Calculated properties

compound; symmetry; case; method; remark; result; experimental value
Na3MoO4; I-42m; -; PBEsol; doubtful: the gap is so narrow that the bands may be inverted; average electron effective mass 1.80 m₀; -
C10H12N4O5Se; P1, No. 1; -; PBEsol+D3; doubtful; directionally averaged hole effective mass (harmonic mean) 4.061 m₀; -
Al4 O10 Ti1 Zr1; Amm2, No. 38; -; PBEsol; -; average electron effective mass 3.87 m₀; -
NiAs-type ScTe; P6_3/mmc, No. 194; -1.5% biaxial strain in the (10-10) plane; PBEsol; -; "reflectance at 589 nm 28.86 %; refractive index at a wavelength of 589 nm 2.194; k at 589 nm 1.461; refractive index at a wavelength of 193 nm 1.734; k at 193 nm 2.299"; -
As1 In2 Sn1; P6_3/mmc, No. 194; -; PBEsol; without LO-TO splitting; maximum zone-center phonon frequency (no LO-TO splitting) 136 cm⁻¹; -
stannite-type Cu2ZnSiS4; -; -1.6% biaxial strain in the (110) plane; r2SCAN; -; "a-axis length 5.216 angstrom; cell parameter along the c axis 10.32 angstrom; density 4.129 g cm⁻³; mean nearest-neighbour distance 2.194 angstrom; min. Zn–1NN distance 2.327 angstrom; distance from Zn to its farthest first-shell neighbor 2.356 angstrom"; unstrained Cu2ZnSiS4 (orthorhombic, Pmn21): density 3.94 g/cm³
Ga2 Mg1; I4/mmm, No. 139; -; PBEsol; -; formation energy from the elements -0.08 eV atom⁻¹; Ga2 Mg1 (phase not stated): formation enthalpy -27.72 kJ/mol (derived from measured fusion and liquid mixing enthalpies, fusion and mixing calorimetry)
Al1 Ir1 Li1 Nb1; P-42m, No. 111; +0.8% biaxial strain in the (100) plane; PET-MAD-S 1.6 (machine-learned potential); -; mean atomic volume 14.8 Å^3/atom; -
Ge1 Mo2 Si3 Ta4 Zr2; C2, No. 5; -; PBEsol; -; formation energy from the elements -0.52 eV atom⁻¹; -
Au3 In2 Ni1 Sn3; P3m1, No. 156; -; r2SCAN; -; "density 10.06 g cm⁻³; mean nearest-neighbour distance 2.731 angstrom; a-axis length 4.564 angstrom; cell parameter along the c axis 11.30 angstrom; mean distance between the nickel site and the 10 closest atoms 2.960 angstrom"; -
VNi3Se4; P-42m; +1% biaxial strain in the (001) plane; PBEsol; -; "density of electronic states g(E) within roughly 0.2 eV on either side of the Fermi level 1.027 states/eV per atom; elastic strain energy 0.983 meV/atom; avg. in-plane stress (+ = tension) 0.824 GPa"; -
Mn2 Mo1 N1; R-3m, No. 166; -; PET-OMat-S (machine-learned potential); not the ground state; formation energy from the elements -0.10 eV atom⁻¹; -
Cr1 Mo6 Ta1; Cmmm, No. 65; -; HSE06; -; softest optical mode frequency at q = 0 (negative if unstable) 125.5 cm⁻¹; -
chalcopyrite CdGeAs2; -; +1.5% biaxial strain in the (110) plane; MS1; -; mean atomic volume 26.1 Å^3/atom; -
Pd6 Sc1 Ti1; P4/mmm, No. 123; +1% biaxial strain in the (001) plane; TPSS; doubtful; density of electronic states g(E) within roughly 0.2 eV on either side of the Fermi level 0.499 states/eV per atom; -
Be1 Se1 Te1 Zn1; Pmm2, No. 25; -2% biaxial strain in the (010) plane; HSE06; -; theoretical smallest direct gap 2.094 eV; -